## the reaction SiHF3* → SiF3* + H* on Mo(110)
optB88-vdW//rev-vdW-DF2 results
remark: not checked against measurements
reaction energy with each species adsorbed separately: -1.52 eV

## rutile-structured TiO₂ with 2 gallium substituted for titanium and 1 missing oxygen atom per 8 formula units, film orientation: (110), biaxial strain: -2%, space group: Cm, configuration: lowest in energy found, axes: ideal rutile cell with a ≤ b
PBEsol results
remark: not checked against measurements; for one orientation of the dopants; the cell is polar, so this may be a frozen ferroelectric's response; undoped rutile TiO2 comes out much too soft; includes local shifts around the defects
P_ion (formal charges): 14.1 μC/cm2

## amorphous oxide of In and Zn in the atomic ratio 1:2, Zn atom (bonded to 4 O at 1.92 to 2.11 Å) (the lower in coupling of 2 such), defect-free quenched configuration #1
HSE06 on r²SCAN geometries results
remark: such values missed their lab check; a learned potential made the glass; the sign means little, as η is near 1
⁶⁷Zn quadrupole coupling constant (C_Q): -21.4 MHz

## gas-phase reaction Co(Me-amd)2 + H2O → Co(OH)(Me-amd) + HMe-amd, Me-amd: N,N'-dimethylacetamidinato
ωB97M(2)//PBE0-D3(BJ) results
remark: not checked against measurements; a ground state's spin is unsure
reaction enthalpy ΔH_r at T = 298 K: 59.2 kJ mol⁻¹

## Ga interstitial in a-InGaZnO₄, charge +3 e, most stable site in each amorphous cell, cell-averaged
r²SCAN results
remark: a learned potential made the glass
Bader charge of Ga: 1.93 e
spin moment of the whole cell (N↑ − N↓): 0 Bohr magnetons

## the gas-phase dissociative electron attachment e⁻ + GaMe2(SMe) → GaMe(SMe)⁻ + CH3
B2GP-PLYP-D3(BJ)//ωB97X-D3(BJ) results
remark: not checked against measurements
thermochemical threshold at 0 K: 1.55 eV

## gas-phase reaction Al(CH3CH(CH2)CH3)Cl2 → AlCl2 + CH3CH(CH2)CH3
CCSD(T)//PBE0-D3(BJ) results
remark: not checked against measurements
reaction enthalpy Δ_rH at T = 298 K: 334.4 kJ mol⁻¹

## β-Si3N4(0001) with 6.0 NH2 and 6.0 NH per nm², band of the scissor of NH2 bonded to Si (3 modes per cell) at the reacting site after the step N-H* + Hf(MeCp)2Me(OMe) → N-Hf(MeCp)2(OMe)* + CH4, 1.5 nm² cell
r²SCAN+rVV10 results
remark: such values missed their lab check in r2SCAN+rVV10; the product may have lower forms
harmonic wave number of the lowest-energy mode in the band: 1520 1/cm
harmonic frequency ω of the band's highest-frequency mode: 1528 1/cm

## wurtzite AlN (space group P63mc), Fe on Al's site, neutral, 5 unpaired electrons, 1e20 defects/cm³
PBEsol (partly with r²SCAN force constants) + T-matrix and Boltzmann transport results
remark: the same calculation in r2SCAN missed its lab check; leaves out scattering by the defect's spin or reorientation
mean phonon-defect scattering rate τ⁻¹ at a frequency of 2 THz: 0.29 ns⁻¹
mean phonon-defect scattering rate τ⁻¹ at a frequency of 3 THz: 2.0 ns⁻¹
mean phonon-defect scattering rate τ⁻¹ at a frequency of 4 THz: 11 ns⁻¹
mean phonon-defect scattering rate τ⁻¹ at a frequency of 6 THz: 150 ns⁻¹
mean phonon-defect scattering rate τ⁻¹ at a frequency of 8 THz: 73 ns⁻¹
mean phonon-defect scattering rate τ⁻¹ at a frequency of 12 THz: 62 ns⁻¹

## first intermediate in the aqueous cleavage of the Si-O bond of Si(OCH3)2(CH2OC(O)(C(CH3)(=CH2)))-OCH3 by acid hydrolysis with H3O⁺, 3 further explicit waters, etchant at 1 mol/L, associative path; at this point: adduct
B3LYP-D4/C-PCM results
Si(central)–O(leaving) bond length: 1.642 angstrom

## fluorinated β-Ga2O3(010), with 11.6 F per nm², ligand transfer F* + BBr3 → Br* + BFBr2, which hands Br to a top Ga atom (originally bonded to 3 F and 2 O), 1.37 nm² cell
r²SCAN+rVV10 results
remark: not checked against measurements; the ligand ends on another atom; the surface is metastable, as it has a lower form
energy of reaction between the separated reactants and the separated products: -1.16 eV

## decomposition of surface-bound Ta(CH₃) to Ta* and CH₃* on Al-terminated Al₃Ta (110)
r²SCAN+rVV10//rev-vdW-DF2 results
remark: this method puts whole depositions too far uphill
reaction energy with each species adsorbed separately: 0.66 eV

## CF₂ adsorbed on freestanding graphene, non-dissociative adsorption, θ = 0.77 nm⁻²
r²SCAN+rVV10 results
E_def,surf: 0.00 eV
molecular deformation energy on adsorption: 0.00 eV
E_int between the deformed adsorbate and surface: -0.21 eV
E_c^nl contribution to E_ads: -0.12 eV
change in zero-point energy upon adsorption: 0.02 eV
highest-frequency harmonic mode of the adsorbate: 1190 1/cm

## SiH3Cl adsorbed on bare Si(100), with buckled dimers (p(2×2)), coverage 0.85 per nm², intact
r²SCAN+rVV10 results
remark: at best metastable, as a reacted form is lower in r2SCAN+rVV10
d_min(Cl_ads-Si_surf): 2.61 angstrom
largest change in silicon-chlorine bond length on adsorption: 0.056 angstrom
largest change in silicon-hydrogen bond length on adsorption: -0.004 angstrom

## 4H-SiC (space group P63mc), Zn on Si's site, 4H polytype, hexagonal (h) Si site, charge -2, no free-carrier scattering, 1e20 defects/cm³
HSE06 (partly with r²SCAN force constants) + T-matrix and Boltzmann transport results
remark: the same calculation in r2SCAN missed its lab check on dopants that give free carriers; the defect's scattering is probably a little low; from a small supercell, whose images affect the defect strongly
κ_lat perpendicular to c at 300 K: 223 W/m-K
phonon thermal conductivity parallel to the c-axis at T = 300 K: 195 W/m-K

## the gas-phase reaction Ag(hfac) → Ag + hfac, hfac: hexafluoroacetylacetonato
a collision-limit estimate on r²SCAN-D4//PBE0-D3(BJ) results
remark: not checked against measurements
upper bound on log10(k∞/s⁻¹) at 200 °C: -13.3
upper bound on log10(k∞/s⁻¹) at 300 °C: -8.0
upper bound on log10(k∞/s⁻¹) at 400 °C: -4.2

## otherwise bare Si(001)-(2×1) with one P atom immediately beneath the site, reaction SiH2Cl* → SiHCl* + H* (decomposition of an adsorbed fragment; the group's H moves to a surface Si atom that is three or more bonds from its site, and its Si atom bonds to a surface Si atom that is two bonds from its site) at the two atoms of one dimer (Si-SiH2Cl and Si-Cl), A = 2.36 nm² per surface cell
HSE06-D3(BJ)//r²SCAN+rVV10 results
remark: not checked against measurements; a bare dimer is flat rather than buckled in some state; its electronic state is in doubt
energy of reaction: -0.36 eV
reaction energy to the product, at the best site found: -1.01 eV

## wurtzite GaN containing 16.7 at.% gadolinium relative to total cations, (0001) epitaxial film, -3% biaxial strain, alloy modeled by one Ga₄₀Gd₈N₄₈ SQS
LDA results
remark: not checked against measurements
longitudinal acoustic velocity along c (open circuit): 7.02 km s⁻¹

## gaseous GaMe2(SiMe3)⁺, doublet, cation of: dimethyl(trimethylsilyl)gallium
ωB97X-D3(BJ) results
Hirshfeld charge q(Ga): 0.58 e
Hirshfeld charge q(CH3) of each methyl ligand: -0.02 e
Hirshfeld charge on the trimethylsilyl ligand: 0.45 e
Hirshfeld ρ_s(Ga): 0.28
Hirshfeld spin population per CH3 ligand: 0.08
Hirshfeld spin population on the trimethylsilyl ligand: 0.55

## HfO₂:Nd (Pca2₁, 6.25% cation-site substitution, 1.56% of O sites vacant for charge balance), film orientation (111), biaxial strain -2%, alloy model: one Hf₃₀Nd₂O₆₃ SQS, domain state: single, tensor axes: 1 = long axis, 3 = P direction from the fluorite reference
LDA results
remark: not checked against measurements
33 component of the piezoelectric stress tensor e: -1.70 C m⁻²
31 component of the piezoelectric stress tensor e: -0.81 C m⁻²
32 component of the piezoelectric stress tensor e: -1.49 C m⁻²
15 component of the piezoelectric stress tensor e: 0.09 C m⁻²
24 component of the piezoelectric stress tensor e: 0.74 C m⁻²

## PtAg₃ (space group Pm-3m, no. 221), r²SCAN geometry
r²SCAN + Boltzmann transport with a constant mean free path results
remark: this method missed its lab check; the bands' parts of the mean Hall coefficient nearly cancel, so unequal scattering could change even its sign
ordinary R_H (295 K, B → 0): -0.625 ×10⁻¹⁰ m³/C

## clean (110) surface of tungsten in comparison with amorphous SiO₂ bearing 4.1 OH per square nanometer, initial uptake of (cyclopentadienyl)trimethoxohafnium with no inhibitor, P_prec = 10 Pa
transition-state theory on optB88-vdW//r²SCAN+rVV10 (no better than guessing on published processes) results
remark: r2SCAN+rVV10 missed its lab check on sticking probabilities; first steps on ideal surfaces, not a film's selectivity; one patch of a glass that a learned potential made; the slab has a lower form; this approach missed its lab check on selectivity; uptake on W(110) may be too high
log10 of the W(110)/SiO₂ uptake rate ratio at 150 °C: 0.0
log10 of the W(110)/SiO₂ uptake rate ratio at 250 °C: 0.0
log10 of the W(110)/SiO₂ uptake rate ratio at 350 °C: 0.1

## zinc blende indium phosphide (space group F-43m, no. 216), point defect As_P
HSE06 results
only stable charge state: 0.00 e

## aqueous species VOF₃(OH)(H₂O)⁻, distorted octahedron, spin multiplicity 1
B3LYP-D4/C-PCM with no outer waters results
minimum bond length r_min(V–F): 1.843 angstrom
longest V–F bond length: 1.852 angstrom
V–O(oxido) bond length: 1.578 angstrom
r(V-OH): 1.822 angstrom
bond length R(V–OH₂): 2.544 angstrom